Simulation summary

1. Si2CGe (space group Cm): DFT-r2SCAN minimum atomic pair distance r_min 1.928 Å
2. monoclinic GeSiN₂O (space group No. 9), substitutional gallium impurity at the silicon site, 16.7% Ga: DFT-PBEsol optical reflectivity at a wavelength of 589 nm 9.540 %, 589 nm refractive index 1.890, imaginary part of the refractive index at 589 nm 0.072, 193 nm refractive index 2.259, imaginary part of the refractive index at 193 nm 0.649
3. orthorhombic Sr₃Sn₅ (space group No. 63): DFT-HSE06 average DOS within approximately ±0.4 eV of the Fermi level 0.346 states/eV per atom
4. hexagonal Ba₂Ag₂AsSb (space group No. 187): DFT-HSE06 effective mass of electrons 0.07 m_0
5. tetragonal Sc₂ZnAl₂ (space group No. 127): PET-OMat-S (machine-learned potential) (remark: without LO-TO splitting) highest phonon wavenumber at q = 0 (without LO–TO splitting) 374 cm⁻¹
6. tetragonal CaCu₄Zn₂ (space group No. 139), (101) surface, 7.8 Å film: WC vacuum work function 4.1 eV
7. monoclinic TiNb₂Si₃Ge₃ (space group No. 5): HSE03 calculated E_gap 0.0 eV
8. orthorhombic Au₄Al (space group No. 65): MS-B86bl calculated E_gap 0.0 eV [measured: Au4Al (P213): band gap = 0 eV (a metal, no gap)]
9. tetragonal TaIrNiZn (space group No. 119): DFT-HSE06 (remark: doubtful: it includes the strain energy of another functional's geometry) enthalpy of formation -0.5 eV atom⁻¹
10. Ca4Al6O13 (space group I-43m), C substituting for Al, 1 in 12: rev-vdW-DF2 (remark: doubtful: it includes the strain energy of another functional's geometry) ΔE_sub 7.5 eV
11. cubic potassium metatantalate, substitutional sulfur impurity at the oxygen site, 4.17% S: DD-r²SCANH calculated widest DOS gap near the Fermi level E_F 3.697 eV, calculated energy separation between the highest filled and lowest empty states 3.697 eV [measured: undoped KTaO3 (perovskite, Pm-3m): band gap = 3.5 eV]
12. TiNb, slab cut parallel to the (110) plane, about 10 Å thick, with Ga for the outermost Nb: DFT-HSE06 vacuum work function 4.1 eV